| Formula | Space group | System | Functional | Result |
|---|---|---|---|---|
| A-type La₂O₃ | - | interstitial chlorine | the study of a defect (r²SCAN, against HSE06's band edges) | defect formation energy for a midgap Fermi level, minimized over the allowed atomic chemical potentials 3.06 eV; formation energy of the interstitial with the Fermi level at midgap, referenced to the pure element 1.19 eV |
| orthorhombic Y₃O₄Br | Cmcm | - | r²SCAN | formation energy per atom -3.63 eV per atom |
| orthorhombic Ti-Bi compound Ti₇Bi | Cmmm | - | r²SCAN+rVV10 | crystal density 6.22 g/cm3; energy above the lowest-energy combination of other phases 55 meV per atom; atomisation energy per atom 4.67 eV per atom; N(EF) 0.90 per eV per atom |
| monoclinic Eu-Pt compound Eu₅Pt₂ | C2/c | - | r²SCAN | bulk modulus B 36 GPa |